Relaxed structures from a DFT study of interstitial Pt in Bi3SbTe6 (R-3m)

They can include metastable forms and reference structures, such as a clean host or a free molecule. Learned potentials proposed many of the starting structures, and made any amorphous part.

A periodic cell (Bi18PtSb6Te36, charge +4), relaxed in r2SCAN+rVV10 with forces of up to 0.15 eV/Å left:
61
Lattice="-4.3691 -2.5225 -10.4233 8.7383 5.045 -10.4233 0 -15.1351 0" pbc="T T T"
Bi 4.44 -0.048 -18.819
Sb 4.331 -7.525 -18.749
Te 2.022 1.164 -17.166
Te 2.222 -6.261 -17.096
Te 4.411 -2.524 -17.071
Te 4.323 -10.023 -17.04
Te 4.434 2.56 -14.303
Te 2.258 -8.797 -14.211
Te 6.52 -8.754 -14.232
Te -0.012 -5.085 -14.21
Te 4.318 -5.054 -14.178
Te 6.615 -1.213 -14.213
Te -0.003 -12.836 -14.14
Te 1.989 -1.149 -14.141
Bi 2.312 -11.341 -12.496
Bi 0.023 -7.626 -12.471
Sb 4.353 -7.512 -12.519
Bi -2.175 -3.868 -12.46
Bi 6.515 -3.732 -12.469
Bi 4.44 0.105 -12.496
Bi 6.608 3.817 -12.542
Bi -2.258 -11.387 -12.437
Bi 2.118 -3.828 -12.438
Sb -0.005 -15.134 -12.19
Te 4.372 -10.065 -10.521
Te 6.577 1.25 -10.527
Te 0.027 -10.137 -10.427
Te -2.176 -6.321 -10.426
Te 2.185 -6.306 -10.425
Te 6.546 -6.29 -10.424
Te 4.343 -2.474 -10.424
Te 2.186 1.262 -10.423
Te -2.206 -13.861 -10.323
Te -0.001 -2.547 -10.325
Sb 4.377 2.525 -8.651
Bi -0.068 -12.716 -8.352
Bi -2.146 -8.878 -8.381
Bi 2.252 -8.784 -8.415
Bi 6.545 -8.745 -8.391
Bi 4.346 -4.985 -8.379
Bi 2.06 -1.27 -8.354
Bi 6.628 -1.224 -8.416
Sb 0.016 -5.102 -8.328
Bi -2.238 -1.292 -8.307
Te 2.381 -11.462 -6.706
Te 0.054 -7.561 -6.673
Te 4.375 0.226 -6.708
Te -2.246 -11.397 -6.635
Te 4.383 -7.528 -6.644
Te -2.149 -3.857 -6.618
Te 2.112 -3.815 -6.638
Te -0.062 -0.038 -6.547
Pt 4.37 2.523 -5.212
Te -0.042 -10.087 -3.781
Te 2.148 -6.349 -3.756
Te 0.045 -2.589 -3.809
Te 2.35 -13.773 -3.681
Sb 0.04 -5.086 -2.097
Bi -0.068 -12.564 -2.031
Te 0 -7.567 0
Te 0.001 0.001 -0.003

A periodic cell (Bi18PtSb6Te36, charge +2), relaxed in r2SCAN+rVV10 with forces of up to 0.11 eV/Å left:
61
Lattice="-4.3691 -2.5225 -10.4233 8.7383 5.045 -10.4233 0 -15.1351 0" pbc="T T T"
Sb 4.359 -7.547 -18.758
Bi 4.401 -0.066 -18.834
Te 4.343 -10.025 -17.068
Te 2.234 -6.293 -17.091
Te 2.009 1.158 -17.11
Te 4.383 -2.526 -17.049
Te 4.38 -12.604 -14.248
Te 2.236 -8.815 -14.22
Te 6.512 -8.771 -14.203
Te 0.001 -5.066 -14.225
Te 4.34 -5.081 -14.185
Te 6.587 -1.219 -14.222
Te -0.017 -12.767 -14.141
Te 2.043 -1.199 -14.144
Bi 2.219 -11.354 -12.482
Bi 6.581 -11.334 -12.512
Bi 0.029 -7.594 -12.501
Sb 4.358 -7.546 -12.507
Bi 6.549 -3.744 -12.504
Bi 4.381 0.034 -12.484
Bi -2.221 -11.355 -12.421
Bi -2.141 -3.845 -12.444
Bi 2.165 -3.814 -12.426
Sb -0.002 -0.002 -12.25
Te 4.379 -10.069 -10.462
Te 6.574 1.261 -10.467
Te -2.203 -13.871 -10.382
Te 0.01 -10.107 -10.424
Te -2.188 -6.301 -10.425
Te 2.185 -6.305 -10.425
Te 6.56 -6.311 -10.424
Te -0.007 -2.543 -10.385
Te 4.362 -2.504 -10.426
Te 2.185 1.262 -10.424
Sb 4.372 2.526 -8.586
Bi -0.013 -12.645 -8.365
Bi 2.207 -8.796 -8.427
Bi 6.512 -8.768 -8.408
Bi 4.341 -5.018 -8.35
Bi 2.152 -1.259 -8.368
Bi 6.592 -1.256 -8.431
Bi -2.18 -8.867 -8.348
Sb 0.011 -5.067 -8.338
Bi -2.21 -1.276 -8.337
Te 2.324 -11.409 -6.702
Te 0.031 -7.532 -6.665
Te 4.389 0.153 -6.706
Te -2.217 -11.39 -6.627
Te 4.372 -7.546 -6.625
Te -2.141 -3.838 -6.647
Te 2.135 -3.797 -6.63
Te -0.008 -0.008 -6.602
Pt 4.368 2.521 -5.215
Te -0.014 -10.085 -3.803
Te 2.136 -6.319 -3.759
Te 0.026 -2.586 -3.782
Te 2.365 1.366 -3.737
Sb 0.011 -5.064 -2.088
Bi -0.03 -12.545 -2.018
Te 0.001 -7.566 -0.002
Te 0.002 0.001 -0.003

A periodic cell (Bi18PtSb6Te36, charge +2, atomic moments summing to 1.4 μB), relaxed in r2SCAN+rVV10:
61
Lattice="-4.3691 -2.5225 -10.4233 8.7383 5.045 -10.4233 0 -15.1351 0" pbc="T T T"
Sb 4.343 -7.555 -18.77
Bi 4.4 -0.048 -18.828
Te 4.341 -10.031 -17.066
Te 2.235 -6.3 -17.098
Te 2.058 1.188 -17.147
Te 4.381 -2.525 -17.047
Te 4.396 -12.595 -14.274
Te -0.021 -12.785 -14.165
Te 2.244 -8.804 -14.203
Te 6.519 -8.774 -14.206
Te 0.001 -5.061 -14.226
Te 4.346 -5.085 -14.177
Te 2.026 -1.189 -14.165
Te 6.604 -1.222 -14.204
Bi 2.25 -11.354 -12.489
Bi 0.023 -7.585 -12.479
Sb 4.373 -7.537 -12.499
Bi 6.552 -3.755 -12.48
Bi 4.4 0.06 -12.489
Bi 6.583 3.801 -12.519
Bi -2.23 -11.36 -12.437
Bi -2.156 -3.835 -12.447
Bi 2.157 -3.818 -12.441
Sb -0.011 -15.14 -12.261
Te 4.363 -10.082 -10.479
Te 6.559 1.254 -10.481
Te -2.188 -13.864 -10.368
Te 0.012 -10.111 -10.424
Te -2.178 -6.317 -10.425
Te 2.186 -6.306 -10.425
Te 6.549 -6.295 -10.424
Te 0.007 -2.531 -10.371
Te 4.359 -2.5 -10.425
Te 2.185 1.262 -10.424
Sb 4.382 2.528 -8.583
Bi -0.029 -12.671 -8.36
Bi -2.182 -8.856 -8.37
Bi 2.213 -8.793 -8.41
Bi 6.528 -8.776 -8.404
Bi 4.348 -5.026 -8.371
Bi 2.121 -1.258 -8.361
Bi 6.601 -1.251 -8.413
Sb -0.003 -5.075 -8.348
Bi -2.211 -1.277 -8.331
Te 2.344 -11.422 -6.683
Te 0.024 -7.528 -6.672
Te 4.39 0.172 -6.683
Te -2.234 -11.389 -6.644
Te 4.371 -7.551 -6.625
Te -2.149 -3.838 -6.644
Te 2.127 -3.808 -6.647
Te -0.025 -0.016 -6.575
Pt 4.369 2.523 -5.213
Te -0.01 -10.086 -3.803
Te 2.135 -6.311 -3.751
Te 0.032 -2.58 -3.783
Te 2.313 1.336 -3.701
Sb 0.027 -5.056 -2.077
Bi -0.03 -12.564 -2.023
Te 0 -7.567 -0.001
Te 0.001 0 -0.002

A periodic cell (Bi18PtSb6Te36), relaxed in r2SCAN+rVV10 with forces of up to 0.10 eV/Å left:
61
Lattice="-4.3691 -2.5225 -10.4233 8.7383 5.045 -10.4233 0 -15.1351 0" pbc="T T T"
Sb 4.363 -7.511 -18.948
Bi 4.354 0.082 -18.695
Te 2.269 -6.322 -17.127
Te 2.022 -13.966 -17
Te 4.378 -9.915 -16.97
Te 4.357 -2.497 -17.008
Pt 4.369 2.508 -16.898
Te 0.011 -5.049 -14.256
Te -0.005 -12.657 -14.161
Te 4.347 -12.623 -14.176
Te 2.214 -8.788 -14.164
Te 6.505 -8.797 -14.214
Te 4.361 -5.107 -14.186
Te 6.604 -1.254 -14.167
Te 2.143 -1.239 -14.16
Sb -0.006 -15.134 -12.492
Bi -2.194 -11.371 -12.456
Sb 4.384 -7.567 -12.499
Bi -0.027 -7.532 -12.457
Bi -2.161 -3.78 -12.485
Bi 2.165 -3.782 -12.462
Bi 6.573 -3.823 -12.46
Bi 6.58 3.798 -12.466
Bi 2.177 -11.302 -12.405
Bi 4.408 -0.028 -12.406
Te -2.185 -13.894 -10.43
Te -0.016 -10.079 -10.412
Te 4.394 -10.077 -10.437
Te -2.201 -6.285 -10.431
Te 2.189 -6.317 -10.427
Te 6.565 -6.329 -10.432
Te -0.015 -2.512 -10.436
Te 4.371 -2.539 -10.414
Te 8.73 -2.512 -10.424
Te 2.158 1.247 -10.416
Te 6.574 1.28 -10.436
Sb 4.284 -12.66 -8.533
Sb 0.046 -5.079 -8.533
Bi -0.052 -12.635 -8.366
Bi -2.211 -8.781 -8.359
Bi 2.205 -8.845 -8.376
Bi 4.397 -5.089 -8.363
Bi 2.14 -1.292 -8.368
Bi 6.549 -1.23 -8.376
Bi 6.616 -8.883 -8.275
Bi -2.252 -1.302 -8.26
Te -2.265 -11.351 -6.7
Te 2.244 -11.405 -6.707
Te 0.024 -7.482 -6.704
Te 2.141 -3.853 -6.707
Te 4.352 0.085 -6.708
Te 4.383 -7.584 -6.589
Te -0.013 -0.008 -6.581
Te -2.021 -3.864 -6.545
Te 2.237 -13.841 -3.779
Te 0.006 -10.082 -3.831
Te 2.122 -6.288 -3.756
Te 0.004 -2.582 -3.79
Bi 0.016 -12.595 -2.059
Sb 0.005 -5.032 -2.073
Te 0.005 0.002 -0.048

A periodic cell (Bi18PtSb6Te36, charge +1, atomic moments summing to 0.7 μB), relaxed in r2SCAN+rVV10:
61
Lattice="-4.3691 -2.5225 -10.4233 8.7383 5.045 -10.4233 0 -15.1351 0" pbc="T T T"
Sb 4.357 -7.564 -18.777
Bi 4.38 -0.053 -18.83
Te 4.353 -10.029 -17.077
Te 2.241 -6.311 -17.098
Te 2.051 1.185 -17.112
Te 4.372 -2.526 -17.038
Te -0.031 -12.749 -14.172
Te 2.23 -8.813 -14.204
Te 6.511 -8.782 -14.192
Te 0.007 -5.055 -14.233
Te 4.353 -5.097 -14.177
Te 2.053 -1.218 -14.172
Te 6.588 -1.23 -14.205
Te 4.373 2.526 -14.247
Bi 2.204 -11.358 -12.484
Bi 0.021 -7.571 -12.49
Sb 4.373 -7.554 -12.491
Bi 6.565 -3.765 -12.491
Bi 4.372 0.022 -12.484
Bi 6.571 3.794 -12.504
Bi -2.214 -11.345 -12.428
Bi -2.142 -3.821 -12.445
Bi 2.178 -3.813 -12.431
Sb -0.008 -0.003 -12.302
Te 6.56 1.261 -10.451
Te -2.189 -13.872 -10.398
Te 0.005 -10.1 -10.424
Te 4.371 -10.084 -10.449
Te -2.185 -6.304 -10.425
Te 2.186 -6.306 -10.425
Te 6.556 -6.307 -10.424
Te 0 -2.528 -10.4
Te 4.365 -2.512 -10.425
Te 2.185 1.262 -10.424
Sb 4.379 2.527 -8.543
Bi -0.003 -12.633 -8.365
Bi -2.195 -8.846 -8.359
Bi 2.192 -8.798 -8.42
Bi 6.513 -8.79 -8.405
Sb -0.003 -5.058 -8.357
Bi 4.35 -5.041 -8.36
Bi 2.166 -1.253 -8.365
Bi 6.585 -1.266 -8.422
Bi -2.2 -1.27 -8.346
Te 2.316 -11.393 -6.677
Te 0.016 -7.514 -6.673
Te -2.141 -3.83 -6.658
Te 4.402 0.135 -6.677
Te -2.218 -11.381 -6.643
Te 4.363 -7.557 -6.616
Te 2.141 -3.799 -6.645
Te -0.003 -0.002 -6.601
Pt 4.369 2.523 -5.214
Te -0.001 -10.085 -3.812
Te 2.129 -6.3 -3.751
Te 0.02 -2.582 -3.771
Te 2.321 1.339 -3.737
Sb 0.013 -5.047 -2.071
Bi -0.01 -12.558 -2.021
Te 0.001 -7.567 -0.002
Te 0.001 0.001 -0.002

A periodic cell (Bi18PtSb6Te36, charge +3, atomic moments summing to 0.7 μB), relaxed in r2SCAN+rVV10 with forces of up to 0.11 eV/Å left:
61
Lattice="-4.3691 -2.5225 -10.4233 8.7383 5.045 -10.4233 0 -15.1351 0" pbc="T T T"
Sb 4.342 -7.531 -18.752
Bi 4.422 -0.054 -18.822
Te 2.224 -6.275 -17.09
Te 4.397 -2.523 -17.06
Te 2.011 1.157 -17.138
Te 4.331 -10.021 -17.047
Te 4.407 -12.588 -14.28
Te 2.247 -8.802 -14.218
Te 6.514 -8.761 -14.223
Te -0.009 -5.071 -14.214
Te 4.325 -5.062 -14.181
Te 6.605 -1.219 -14.218
Te -0.007 -12.8 -14.133
Te 2.019 -1.171 -14.134
Bi 2.269 -11.343 -12.49
Bi 0.025 -7.607 -12.484
Sb 4.352 -7.524 -12.517
Bi -2.162 -3.853 -12.454
Bi 6.533 -3.742 -12.483
Bi 4.417 0.071 -12.491
Bi 6.599 3.81 -12.534
Bi -2.238 -11.374 -12.427
Bi 2.138 -3.816 -12.427
Sb -0.005 -15.135 -12.212
Te 4.381 -10.064 -10.496
Te 6.582 1.258 -10.498
Te -2.21 -13.869 -10.352
Te 0.019 -10.123 -10.426
Te -2.182 -6.31 -10.426
Te 2.185 -6.306 -10.425
Te 6.552 -6.301 -10.424
Te -0.011 -2.547 -10.353
Te 4.351 -2.488 -10.424
Te 2.185 1.262 -10.424
Sb 4.376 2.523 -8.636
Bi -0.046 -12.681 -8.358
Bi -2.163 -8.869 -8.367
Bi 2.232 -8.795 -8.423
Bi 6.533 -8.758 -8.395
Bi 4.346 -5.005 -8.365
Bi 2.102 -1.269 -8.359
Bi 6.609 -1.237 -8.424
Sb 0.018 -5.088 -8.331
Bi -2.228 -1.287 -8.315
Te 2.352 -11.44 -6.714
Te 0.044 -7.55 -6.668
Te 4.378 0.189 -6.716
Te -2.235 -11.391 -6.631
Te 4.38 -7.541 -6.635
Te -2.143 -3.851 -6.625
Te 2.124 -3.81 -6.631
Te -0.037 -0.023 -6.571
Pt 4.37 2.523 -5.213
Te -0.026 -10.089 -3.79
Te 2.146 -6.336 -3.76
Te 0.04 -2.59 -3.802
Te 2.36 -13.768 -3.711
Sb 0.028 -5.08 -2.097
Bi -0.051 -12.558 -2.027
Te 0 -7.567 -0.002
Te 0.001 0 -0.002

A periodic cell (Bi18PtSb6Te36, charge +3, atomic moments summing to 2.1 μB), relaxed in r2SCAN+rVV10:
61
Lattice="-4.3691 -2.5225 -10.4233 8.7383 5.045 -10.4233 0 -15.1351 0" pbc="T T T"
Sb 4.334 -7.551 -18.777
Bi 4.407 -0.056 -18.823
Te 2.036 1.174 -17.171
Te 4.33 -10.026 -17.081
Te 2.24 -6.317 -17.092
Te 4.377 -2.531 -17.034
Te 4.397 -12.595 -14.274
Te 2.25 -8.791 -14.205
Te 6.52 -8.761 -14.192
Te 0.006 -5.055 -14.237
Te 4.351 -5.094 -14.182
Te 6.62 -1.222 -14.201
Te -0.007 -12.79 -14.145
Te 2.025 -1.179 -14.142
Bi 2.257 -11.334 -12.491
Bi 0.029 -7.588 -12.482
Sb 4.373 -7.528 -12.498
Bi 6.551 -3.75 -12.482
Bi 4.419 0.056 -12.49
Bi 6.592 3.806 -12.516
Bi -2.232 -11.353 -12.442
Bi -2.153 -3.843 -12.449
Bi 2.159 -3.824 -12.441
Sb -0.002 -15.134 -12.229
Te 4.361 -10.084 -10.484
Te 6.555 1.252 -10.482
Te -2.183 -13.863 -10.368
Te 0.008 -10.103 -10.424
Te -2.184 -6.303 -10.424
Te 2.185 -6.306 -10.425
Te 6.554 -6.309 -10.425
Te 0.01 -2.527 -10.367
Te 4.363 -2.508 -10.425
Te 2.185 1.262 -10.425
Sb 4.372 2.522 -8.619
Bi -0.049 -12.667 -8.358
Bi -2.18 -8.863 -8.367
Bi 2.212 -8.788 -8.409
Bi 6.523 -8.769 -8.398
Sb -0.003 -5.083 -8.353
Bi 4.342 -5.023 -8.367
Bi 2.114 -1.277 -8.359
Bi 6.603 -1.258 -8.407
Bi -2.22 -1.282 -8.334
Te 2.346 -11.431 -6.707
Te 0.019 -7.517 -6.67
Te -2.148 -3.85 -6.657
Te 4.377 0.178 -6.702
Te -2.25 -11.39 -6.646
Te 4.363 -7.555 -6.611
Te 2.119 -3.82 -6.646
Te -0.026 -0.016 -6.576
Pt 4.369 2.523 -5.213
Te -0.006 -10.08 -3.816
Te 2.131 -6.296 -3.757
Te 0.041 -2.586 -3.768
Te 2.334 1.348 -3.678
Sb 0.037 -5.061 -2.072
Bi -0.036 -12.556 -2.026
Te 0 -7.567 -0.001
Te 0 0.001 -0.001

A periodic cell (Bi18PtSb6Te36, charge +4), relaxed in r2SCAN+rVV10:
61
Lattice="-4.3691 -2.5225 -10.4233 8.7383 5.045 -10.4233 0 -15.1351 0" pbc="T T T"
Bi 4.366 -0.02 -19.011
Sb 4.337 -7.505 -18.818
Te 4.382 -10 -17.123
Te 2.248 -6.33 -17.077
Te 2.277 1.146 -17.078
Te 4.362 -2.398 -17.006
Pt 4.371 0.001 -15.639
Te 0.053 -5.038 -14.287
Te 4.38 2.398 -14.265
Te 2.281 -8.873 -14.195
Te 6.49 -8.804 -14.199
Te 4.354 -5.137 -14.157
Te 2.249 -1.147 -14.16
Te 6.463 -1.14 -14.199
Te -0.037 -12.676 -14.142
Bi 0.055 -7.601 -12.552
Bi -2.235 -11.304 -12.469
Sb 4.401 -7.629 -12.459
Bi 2.186 -3.828 -12.487
Bi 6.511 -3.803 -12.468
Bi -2.111 -3.748 -12.535
Bi 6.65 3.793 -12.456
Sb -0.084 -15.075 -12.414
Bi 2.146 -11.373 -12.445
Bi 4.374 0.022 -12.261
Te -2.183 -6.341 -10.554
Te -2.167 -13.895 -10.441
Te 0 -10.09 -10.427
Te 4.389 -10.121 -10.441
Te 2.165 -6.284 -10.413
Te 6.554 -6.306 -10.426
Te 0 -2.523 -10.429
Te 8.719 -2.494 -10.412
Te 6.553 1.261 -10.427
Te 2.186 -13.835 -10.3
Te 4.378 -2.535 -10.338
Bi -2.188 -16.353 -8.366
Bi 2.235 -8.873 -8.387
Bi -2.146 -8.802 -8.409
Bi 6.597 -8.808 -8.393
Sb 0.087 -5.108 -8.445
Bi 6.459 -1.271 -8.4
Sb 4.268 2.415 -8.399
Bi -0.057 -12.577 -8.3
Bi 4.393 -5.122 -8.317
Bi 2.111 -1.292 -8.323
Te -2.284 -11.303 -6.659
Te 0.039 -7.502 -6.711
Te -2.244 -3.899 -6.691
Te 2.086 -3.87 -6.659
Te -0.055 -15.144 -6.565
Te 2.234 -11.393 -6.647
Te 4.411 -7.632 -6.602
Te 4.328 0.037 -6.633
Te 2.282 -13.783 -3.775
Te -0.04 -10.027 -3.832
Te 2.135 -6.259 -3.785
Te 0.04 -2.561 -3.798
Bi -0.024 -12.534 -2.11
Sb 0.105 -4.937 -2.029
Te -0.007 -15.123 -0.094

A periodic cell (Bi18PtSb6Te36, charge +3, atomic moments summing to 0.7 μB), relaxed in r2SCAN+rVV10:
61
Lattice="-4.3691 -2.5225 -10.4233 8.7383 5.045 -10.4233 0 -15.1351 0" pbc="T T T"
Bi 4.388 0.008 -18.854
Sb 4.272 -7.601 -18.834
Te 4.36 -10.028 -17.074
Te 2.214 -6.365 -17.081
Te 2.159 1.165 -17.095
Te 4.44 -2.578 -17.038
Pt 6.541 -3.798 -15.652
Te 0.031 -5.019 -14.283
Te 4.389 2.463 -14.254
Te -0.023 -12.694 -14.214
Te 2.288 -8.804 -14.201
Te 6.478 -8.833 -14.15
Te 4.504 -5.052 -14.204
Te 6.601 -1.37 -14.186
Te 2.101 -1.237 -14.165
Bi -2.187 -3.753 -12.55
Sb -0.032 -15.094 -12.483
Bi 2.217 -11.405 -12.536
Bi -2.165 -11.313 -12.473
Bi 0.049 -7.538 -12.531
Bi 2.169 -3.763 -12.489
Bi 4.34 -0.02 -12.458
Bi 6.565 3.722 -12.483
Sb 4.39 -7.671 -12.41
Bi 6.564 -3.803 -12.293
Te 0.003 -10.109 -10.497
Te 4.348 -10.063 -10.452
Te -2.203 -6.289 -10.524
Te -2.203 -13.86 -10.444
Te 2.179 -6.316 -10.435
Te 0.012 -2.571 -10.419
Te 4.353 -2.523 -10.374
Te 8.73 -2.532 -10.437
Te 2.177 1.249 -10.437
Te 6.561 1.226 -10.431
Te 6.56 -6.345 -10.349
Bi -2.207 -8.832 -8.575
Sb -0.029 -4.967 -8.47
Bi -2.207 -16.354 -8.385
Bi 0.024 -12.616 -8.417
Bi 2.19 -8.869 -8.382
Bi 6.522 -1.32 -8.394
Sb 4.39 2.462 -8.389
Bi 6.548 -8.878 -8.319
Bi 4.311 -5.093 -8.344
Bi 2.143 -1.232 -8.333
Te 2.254 -11.397 -6.704
Te -2.248 -11.266 -6.688
Te -0.145 -7.582 -6.67
Te -2.118 -3.802 -6.724
Te 2.069 -3.837 -6.671
Te 4.378 0.064 -6.655
Te -0.031 -15.097 -6.615
Te 4.327 -7.612 -6.589
Te 2.196 -13.798 -3.777
Te -0.089 -10.054 -3.83
Te 2.147 -6.271 -3.79
Te 0.001 -2.601 -3.794
Bi -0.028 -12.637 -2.021
Sb 0.087 -5.029 -2.043
Te -0.006 -0.01 -0.013

A periodic cell (Bi18PtSb6Te36, charge +2, atomic moments summing to 1.4 μB), relaxed in r2SCAN+rVV10:
61
Lattice="-4.3691 -2.5225 -10.4233 8.7383 5.045 -10.4233 0 -15.1351 0" pbc="T T T"
Bi 4.372 -0.014 -18.945
Sb 4.342 -7.534 -18.812
Te 4.378 -10.007 -17.112
Te 2.252 -6.326 -17.082
Te 2.235 1.183 -17.081
Te 4.374 -2.44 -17.011
Pt 4.37 0 -15.639
Te 0.041 -5.029 -14.262
Te 4.367 2.441 -14.266
Te -0.024 -12.675 -14.155
Te 2.261 -8.835 -14.183
Te 6.488 -8.808 -14.197
Te 4.364 -5.127 -14.165
Te 2.206 -1.18 -14.171
Te 6.505 -1.182 -14.197
Bi -2.211 -11.32 -12.47
Bi 0.032 -7.569 -12.521
Sb 4.398 -7.599 -12.464
Bi -2.133 -3.762 -12.508
Bi 2.202 -3.804 -12.471
Bi 6.547 -3.807 -12.454
Bi 6.604 3.781 -12.468
Sb -0.036 -15.081 -12.408
Bi 2.165 -11.357 -12.443
Bi 4.368 0.014 -12.329
Te -2.182 -6.329 -10.501
Te -2.173 -13.885 -10.439
Te 2.182 -13.849 -10.354
Te 0 -10.089 -10.427
Te 4.381 -10.108 -10.432
Te 2.172 -6.293 -10.416
Te 6.555 -6.306 -10.427
Te 0.001 -2.523 -10.428
Te 4.382 -2.527 -10.374
Te 8.724 -2.503 -10.423
Te 6.553 1.262 -10.427
Sb 0.033 -5.1 -8.451
Bi -2.2 -16.375 -8.385
Bi 2.212 -8.857 -8.385
Bi -2.164 -8.823 -8.412
Bi 6.563 -8.806 -8.399
Bi 6.505 -1.256 -8.387
Sb 4.313 2.465 -8.401
Bi -0.033 -12.61 -8.333
Bi 4.372 -5.088 -8.344
Bi 2.135 -1.281 -8.346
Te 2.244 -11.387 -6.656
Te -2.258 -11.344 -6.667
Te 0.023 -7.506 -6.699
Te -2.204 -3.861 -6.683
Te 2.097 -3.852 -6.676
Te -0.04 -15.15 -6.591
Te 4.385 -7.597 -6.611
Te 4.351 0.055 -6.648
Te 2.27 -13.805 -3.757
Te -0.012 -10.06 -3.819
Te 2.121 -6.266 -3.775
Te 0.018 -2.577 -3.782
Bi -0.004 -12.569 -2.084
Sb 0.054 -4.985 -2.029
Te -0.012 -15.131 -0.056

A periodic cell (Bi18PtSb6Te36), relaxed in r2SCAN+rVV10 with forces of up to 0.22 eV/Å left:
61
Lattice="-4.3691 -2.5225 -10.4233 8.7383 5.045 -10.4233 0 -15.1351 0" pbc="T T T"
Bi 4.369 -0.071 -18.835
Sb 3.996 -7.826 -18.699
Te 2.152 1.157 -17.116
Te 4.367 -10.204 -16.992
Te 2.128 -6.313 -16.985
Te 4.347 -2.543 -16.997
Te 0.052 -12.704 -14.224
Te 2.236 -8.843 -14.221
Te 6.499 -8.842 -14.211
Te 0.011 -5.071 -14.235
Te 4.376 -5.146 -14.2
Te 2.172 -1.288 -14.224
Te 6.653 -1.279 -14.194
Te 4.392 2.473 -14.24
Bi -2.16 -11.385 -12.513
Bi 2.204 -11.393 -12.483
Bi 0.015 -7.601 -12.482
Sb 4.373 -7.611 -12.497
Bi -2.159 -3.817 -12.471
Bi 2.199 -3.822 -12.481
Bi 6.59 -3.823 -12.483
Sb 0.068 -0.027 -12.513
Bi 4.394 -0.033 -12.479
Bi 6.565 3.745 -12.489
Te -2.098 -13.988 -10.522
Te 6.499 -6.384 -10.473
Te -2.154 -6.329 -10.457
Te 2.219 1.231 -10.462
Te 6.588 1.206 -10.454
Te 0.011 -10.135 -10.42
Te 4.389 -10.122 -10.44
Te 2.208 -6.338 -10.435
Te -4.356 -2.558 -10.429
Te 4.389 -2.558 -10.425
Te 0.006 -2.534 -10.448
Pt -2.653 -11.684 -9.18
Bi 2.192 -8.871 -8.39
Bi 6.516 -8.925 -8.377
Sb -0.001 -5.088 -8.439
Bi 4.307 -5.093 -8.376
Bi -2.183 -1.329 -8.366
Bi 2.163 -1.292 -8.408
Bi 6.542 -1.29 -8.365
Sb 4.372 2.475 -8.439
Bi 0.011 -12.687 -8.29
Bi -2.196 -8.854 -8.281
Te 2.33 -11.397 -6.667
Te 0.074 -7.486 -6.662
Te -2.113 -3.879 -6.692
Te 2.119 -3.826 -6.693
Te 4.365 0.044 -6.692
Te 4.373 -7.608 -6.618
Te 0.001 -0.086 -6.575
Te -2.131 -11.366 -6.538
Te 0.026 -10.118 -3.833
Te 2.175 -6.287 -3.798
Te 0.011 -2.59 -3.801
Te 2.257 1.279 -3.773
Bi 0.018 -12.634 -2.072
Sb 0.054 -5.043 -2.083
Te -0.008 -7.506 -0.087

A periodic cell (Bi18PtSb6Te36), relaxed in r2SCAN+rVV10:
61
Lattice="-4.3691 -2.5225 -10.4233 8.7383 5.045 -10.4233 0 -15.1351 0" pbc="T T T"
Sb 4.375 -7.586 -18.811
Bi 4.366 -0.043 -18.827
Te 4.369 -10.032 -17.101
Te 2.258 -6.342 -17.111
Te 2.112 1.217 -17.084
Te 4.365 -2.528 -17.03
Te -0.039 -12.72 -14.209
Te 2.228 -8.814 -14.183
Te 6.508 -8.798 -14.17
Te 0.009 -5.051 -14.245
Te 4.369 -5.124 -14.164
Te 2.074 -1.237 -14.209
Te 6.584 -1.229 -14.186
Te 4.371 2.523 -14.233
Bi 2.198 -11.359 -12.47
Bi 6.555 -11.349 -12.469
Bi 0.007 -7.554 -12.486
Sb 4.385 -7.583 -12.455
Bi -2.148 -3.801 -12.45
Bi 6.571 -3.783 -12.487
Bi 4.366 0.016 -12.47
Sb -0.002 -15.134 -12.411
Bi -2.211 -11.327 -12.442
Bi 2.194 -3.818 -12.447
Te -2.17 -13.865 -10.419
Te 0 -10.089 -10.425
Te 4.356 -10.095 -10.429
Te -2.188 -6.3 -10.427
Te 2.185 -6.306 -10.426
Te 6.559 -6.312 -10.424
Te 0.015 -2.514 -10.421
Te 4.369 -2.523 -10.425
Te 2.188 1.265 -10.42
Te 6.541 1.253 -10.431
Bi 0.001 -12.629 -8.378
Bi -2.204 -8.829 -8.364
Bi 2.176 -8.791 -8.408
Bi 6.516 -8.811 -8.401
Bi 4.362 -5.059 -8.366
Sb -0.016 -5.034 -8.392
Bi -2.186 -1.262 -8.378
Bi 2.171 -1.254 -8.382
Bi 6.582 -1.287 -8.412
Sb 4.375 2.523 -8.409
Te -2.215 -11.38 -6.662
Te 0.001 -7.487 -6.687
Te -2.136 -3.813 -6.68
Te 2.142 -3.799 -6.667
Te 2.288 -11.365 -6.637
Te 4.361 -7.56 -6.606
Te 0.001 -0.001 -6.614
Te 4.41 0.097 -6.642
Pt 4.374 -12.605 -5.23
Te 2.276 -13.818 -3.758
Te 0.003 -10.086 -3.82
Te 2.113 -6.272 -3.74
Te 0 -2.579 -3.746
Bi 0.005 -12.573 -2.025
Sb -0.006 -5.026 -2.036
Te 0 -7.566 -0.002
Te 0.001 0 -0.001
